First-principles data

1. the gas-phase reaction WF5(SMe) → WF5 + SMe: ωB97M-V//PBE0-D3(BJ) (remark: not checked against measurements) bond dissociation enthalpy at 298 K 208.1 kJ/mol, Gibbs energy of reaction at 298 K and 1 bar 153 kJ/mol, Gibbs energy of reaction at 500 K and 1 bar 115 kJ/mol, Gibbs energy of reaction at 700 K and 1 bar 78 kJ/mol
2. amorphous Ga-Zn mixed oxide with a molar Ga-to-Zn ratio of 1:5, Ga atom (neighbours O at 1.82, 1.84, 1.88 and 1.89 Å; nearest metal Zn at 3.05 Å; 2.28 Å from the defect) at interstitial H (charge +1; as a hydroxyl; nearest metals Ga at 2.3 Å, Zn at 2.6 Å, Ga at 2.7 Å, Zn at 2.9 Å and Zn at 3.1 Å): r²SCAN (remark: not checked against measurements; a learned potential made the glass; without the cell's charged background, about 0.2 eV higher per unit of positive charge; with the core hole its sign may differ) initial-state Ga 1s binding-energy shift (relative to its element's mean in the defect-free film) -0.02 eV, initial-state Ga 1s binding-energy shift (relative to the same atom without the defect) 0.41 eV
3. monoclinic HfO2, defect pair of an O vacancy defect and a substitutional Nb impurity at the Hf site (Vac(O)–Nb(Hf)), on O bonded to 3 Hf at 2.08 Å on average, magnetization 0 μB per cell at charge +3 and 1 μB per cell at charge +2: HSE (remark: the pair isn't bound at some charges; such barriers missed their lab check, and real ones can be far lower) Marcus capture barrier (electron capture at charge +3) 0.54 eV
4. silicon (100) surface (2×1) whose dimers each carry one hydrogen atom and one OH group, with all the groups on the same side of the row, Cl atom (bonded to Hf; one of 4 alike) of intact adsorbed HfCl4, at a coverage of 0.85/nm²: HSE06 ΔSCF on r2SCAN+rVV10 geometries (remark: not checked against measurements) core-level Cl 2p3/2 binding-energy shift (relative to Cl bonded to Hf in gaseous HfCl4) -3.18 eV
5. multilayer WSe2 (layers: 5, stacking: AbA BaB AcA CbC BcB), atomic planes listed from the bottom, A/B/C for anions and a/b/c for cations: DFT-LDA (remark: not checked against measurements; the LDA lacks long-range dispersion) interlayer binding energy (per interface) 12.94 meV/Å²
6. bare Cu(100), ordered monolayer of the phosphonic acid C6H7O3P (R-PO(OH)2 → RPO3* + H2, R = phenyl), 5.26 molecules per nm², 2 per cell: r2SCAN+rVV10 on rev-vdW-DF2 geometries (remark: this kind of calculation missed its lab check; such changes were mostly too negative) change in work function on coating 0.02 eV
7. β-Si3N4, substitutional Au impurity at the Si site (Au(Si)), charge -2, spin 1/2, about C1 symmetry, nucleus: Si with 4 N at 1.66 to 1.75 Å, 3.17 Å from the atom with the most spin: DD-PBE0 on HSE06 geometries (remark: the isotropic part lacks core polarization) isotropic ²⁹Si hyperfine coupling a 12.5 MHz, axial ²⁹Si hyperfine coupling b (A∥ = a + 2b) -1.19 MHz
8. surface reaction SiH3SiH2SiH2(a) → SiH3SiH2(a) + SiH2(a) on ZrSi2(021) terminated by Si (cell with c < a < b): r2SCAN+rVV10//rev-vdW-DF2 (remark: not checked against measurements) reaction energy (each species adsorbed separately) -0.71 eV
9. beta-Ga2O3 (space group C2/m, No. 12), defect pair of H at an interstitial site and a substitutional Mg impurity at the Ga site (H(i)–Mg(Ga)), charge 0, at a 6-fold site of Ga, C1 symmetry, local vibrational mode: the 2nd highest of 2, a bend or wag of H across its bond to O: RPBE at r2SCAN's lattice harmonic wavenumber 1181 cm-1
10. the reaction RhCl(PF3)* → RhCl* + PF3* on Rh(111): rev-vdW-DF2 Rh-P distance in the transition state (breaking bond) 3.26 Å, magnitude of the transition state's imaginary frequency (rigid slab) 41 cm-1, net Bader charge on the adsorbate in the transition state -0.23 e, zero-point correction to the forward barrier -0.02 eV
11. nonpolar o-phase (Pbcn) Hf0.5Zr0.5O2 (011) film with 3 layers of metal ions and vacuum on both sides, indices based on a 4.9 × 5.7 × 5.2 Å unit cell, layered Hf/Zr ordering, bare surfaces: r2SCAN+rVV10 (remark: not checked against measurements; it may have no barrier to the lower form; only metastable) effective coordination number in cation layer 1 (counted from the face with the higher vacuum level) 4.3, effective coordination number in cation layer 2 (counted from the face with the higher vacuum level) 5.3, effective coordination number in cation layer 3 (counted from the face with the higher vacuum level) 4.3
12. hafnon (HfSiO4), substitutional N impurity at the O site (N(O)), q = 0, S = 1/2, approximate Cs symmetry: r2SCAN on HSE06 geometries net spin on all the Hf atoms -0.01 electrons, net spin on all the N atoms 0.85 electrons, net spin on all the O atoms 0.16 electrons, net spin on all the Si atoms 0.01 electrons
13. gaseous [FeI2]2: PBE0-D3(BJ) (remark: a ground state's spin is unsure) shortest Fe-I distance (centre to ligand) 2.467 Å, longest Fe-I distance (centre to ligand) 2.624 Å, intrinsic atomic orbital charge on the central Fe 0.99 e, Bader charge on the central Fe 0.97 e, distance between the two central atoms 3.167 Å
14. CoSi (space group P2_13, No. 198), Co vacancy defect (Vac(Co)): r2SCAN + defect scattering theory (remark: not checked against measurements; only the initial slope, as a whole at.% may add far less) residual resistivity in the dilute limit 143 μΩ cm per at.%
15. Y adatom on porous free-standing graphene lacking one six-atom ring, with 6 in-plane O atoms taking the place of the rim atoms: rev-vdW-DF2 on r2SCAN+rVV10 geometries (remark: the same calculation in r2SCAN+rVV10 missed its lab check) binding energy (at its deepest site, against the free atom, positive if bound) 2.39 eV, energy relative to an adatom on the pristine sheet (at its deepest site) -0.70 eV
16. Ta substituting for Al at the Σ5 (310)[001] symmetric tilt grain boundary in RuAl with the CsCl structure, Al substitutional site, 0.9 Å off the boundary plane, 1 solute/0.84 nm²: r²SCAN (remark: not checked against measurements) segregation energy from a substitutional site in bulk RuAl (negative if bound) 1.06 eV
17. V_O in amorphous In-Ga-Zn-O (In:Ga:Zn = 1:1:4 at. ratio), number of atoms: 156, sample index: 1: HSE06 + transition-state theory with r2SCAN prefactors (remark: a learned potential made the glass; not checked against measurements) log10 of the defect's diffusivity in cm²/s (at 100 °C, Fermi level at the conduction band minimum, with trapping at charge 0) -24.2, log10 of the defect's diffusivity in cm²/s (at 200 °C, Fermi level at the conduction band minimum, with trapping at charge 0) -19.4, log10 of the defect's diffusivity in cm²/s (at 300 °C, Fermi level at the conduction band minimum, with trapping at charge 0) -16.3, log10 of the defect's diffusivity in cm²/s (at 400 °C, Fermi level at the conduction band minimum, with trapping at charge 0) -14.1
18. a-WO3 surface (4.1 OH nm⁻²) representing the native oxide of tungsten, MoO2Cl2 adsorbed on a full inhibitor layer of bis(dimethylamino)dimethylsilane (bound by SiMe2(NMe2)2 + 2 H* → SiC4H13N* + C2H7N; 2.0 per nm²), less one molecule per cell,, 1.46 nm² surface unit cell: ωB97M-V//r2SCAN+rVV10 (remark: not checked against measurements; one patch of a glass that a learned potential made) molecular adsorption energy (negative if bound) -1.21 eV
19. Ge2O≡Si• center near the interface of HfO2/SiO2 with Si0.75Ge0.25(001) coherently strained to Si, 0.4 Å into the Si0.75Ge0.25 from interface 4, the lower (001) face of Si0.75Ge0.25 against SiO2, total charge 0, reaction: among the atoms of Si-Cl + H2O, a step that breaks Si-Cl and forms Si-O, Hf-Cl and Cl-H: HSE (remark: one path at one site in one model; a more direct path may be much lower; the reactants have a lower arrangement; not checked against measurements) forward barrier 0.36 eV
20. Heusler ScCu2In (space group Fm-3m), (111) top surface, current in that plane and perpendicular to [10-1], single crystal with fully diffuse surfaces: r2SCAN + a Boltzmann size-effect model (remark: not checked against measurements; its bulk resistivity comes from a calculation that missed its lab check) thin-film resistivity at 295 K (5 nm thick) 31.4 μΩ cm, thin-film resistivity at 295 K (10 nm thick) 22.6 μΩ cm, thin-film resistivity at 295 K (20 nm thick) 18.0 μΩ cm
21. NbAs (space group I41md), free-standing 0.59 nm thick (001) film, 4 atomic layers, unlike faces with the top one Nb-terminated: RPBE on rescaled r2SCAN geometries (remark: not checked against measurements) excess energy over the bulk crystal (0 K) 0.659 eV/atom, excess energy per nominal surface area (0 K) 1.73 J/m²
22. *AlH2I → *AlH2 + *I on Al3Ti(110) (Al-terminated): rev-vdW-DF2 (remark: this method puts whole depositions too far uphill) reaction energy (each species adsorbed separately) 0.18 eV
23. amorphous Nb2O5 network, one H2 molecule, saddle point at a single cell's diffusion bottleneck, in an Nb5O5 ring, centered 1.75 Å from the closest atom of the guest-free glass, closest contact d(H–O) = 2.12 Å: r2SCAN+rVV10 (remark: a learned potential made the glass) Bader charge of the molecule 0.00 e, bond length in the molecule 0.734 Å, largest displacement of an atom of the glass 0.43 Å, strain energy of the glass 0.39 eV
24. isolated neutral Be–Sb diatomic system, lowest electronic state found, relative to the separated-atom limit: scalar-relativistic ωB97M-V (remark: not checked against measurements) interaction energy (0.9 Å apart) 66.96 eV, interaction energy (1 Å apart) 44.39 eV, interaction energy (1.1 Å apart) 30.18 eV, interaction energy (1.2 Å apart) 20.77 eV, interaction energy (1.3 Å apart) 14.27 eV, interaction energy (1.4 Å apart) 9.701 eV
25. amorphous Ga-Zn oxide (Ga:Zn = 2:1), Ga atom (bonded to 6 O; to 5 O without the defect; 3.81 Å from the defect) at an O vacancy holding one H (charge +1; as H on metal; the missing O was bonded to 2 Ga and 1 Zn; nearest metals Ga at 1.8 Å, Zn at 2.0 Å, Ga at 2.5 Å, Zn at 3.1 Å and Ga at 3.3 Å): LAK on r2SCAN geometries (remark: such values missed their lab check; a learned potential made the glass) quadrupole coupling C_Q of ⁷¹Ga 17.0 MHz
26. stack of 7 WS2 monolayers arranged as AbA BcB CaC AbA BcB CaC AbA, atomic planes listed from the bottom, A/B/C for anions and a/b/c for cations: optB86b-vdW (remark: not checked against measurements) valence band maximum relative to the vacuum above -5.418 eV, conduction band minimum relative to the vacuum above -4.465 eV
27. reaction MoH(NH3)Cp2* → MoH(NH2)Cp2* + H* on Mo/N-terminated β-Mo2N(001): RPBE//rev-vdW-DF2 (remark: this method puts whole depositions too far uphill) reaction energy (each species adsorbed separately) -1.01 eV
28. the aqueous equilibrium [Ge(OH)5]⁻ + C2H2O4 ⇌ [Ge(C2O4)(OH)3(H2O)]⁻ + H2O, ligand, in any protonation state: oxalate: ωB97M-V/SMD//B3LYP-D4 with 12 explicit outer waters (remark: not checked against measurements, and ωB97M-V/SMD's mean absolute error on binding constants is 1.8 log units) log10 of the equilibrium constant at 25 °C 11.4, standard Gibbs energy of reaction at 25 °C -65.0 kJ/mol
29. one Sb atom on free-standing pristine monolayer 1H-TaS2: rev-vdW-DF2 (remark: the same calculation in r2SCAN+rVV10 missed its lab check) binding energy (at its deepest site, against the free atom, positive if bound) 2.46 eV, energy relative to the free atom (at the transition state for passing through) 2.52 eV, energy relative to bulk Sb (at its deepest site) 0.46 eV, energy relative to bulk Sb (at the transition state for passing through) 5.44 eV
30. antipolar o-ZrO2 (Pbca) with 9.38% Be cation substitution compensated by 4.69% vacancies on the O sublattice, no applied stress, one SQS realization with cell contents Zr29Be3O61: DFT-LDA (remark: not checked against measurements) shortest edge of the pseudocubic cell 5.016 Å, middle edge of the pseudocubic cell 5.037 Å, longest edge of the pseudocubic cell 5.167 Å
31. gaseous RhBr3⁺, quartet, cation of: rhodium tribromide: ωB97X-D3(BJ) (remark: a ground state's spin is unsure; the ion may have a lower form) harmonic wavenumber (mode 1 of 6 in ascending order) 64 cm-1, harmonic wavenumber (mode 2 of 6 in ascending order) 68 cm-1, harmonic wavenumber (mode 3 of 6 in ascending order) 79 cm-1, harmonic wavenumber (mode 4 of 6 in ascending order) 268 cm-1, harmonic wavenumber (mode 5 of 6 in ascending order) 347 cm-1, harmonic wavenumber (mode 6 of 6 in ascending order) 380 cm-1
32. isolated neutral Fe–In diatomic system, lowest electronic state found, relative to the separated-atom limit: scalar-relativistic Hartree-Fock (remark: not checked against measurements) interaction energy (1.3 Å apart) 47.71 eV, interaction energy (1.4 Å apart) 32.26 eV, interaction energy (1.5 Å apart) 22.08 eV, interaction energy (1.6 Å apart) 15.22 eV, interaction energy (1.8 Å apart) 7.335 eV, interaction energy (2 Å apart) 3.597 eV